CsAcO2 (space group P63/mmc) by DFT-r2SCAN → conduction-band effective mass parallel to the ab plane 0.54 m0, electron effective mass along the c axis 0.71 m0